- attack of HF on Si(OH)$_{3}$-OHf(OH)$_{3}$ (a cluster representing hafnium silicate) that breaks the Si–O bond in water, 3 further explicit waters, etchant at 1 mol/L, associative path: ωB97M-V/SMD//B3LYP-D4 (remark: this method missed its lab check; includes the metal's uptake of water; the metal may hold too few waters; forms with a further bridge, which can be much lower, were left out) Gibbs free energy of the product complex relative to the separated reactants at 25 °C -38.3 kJ/mol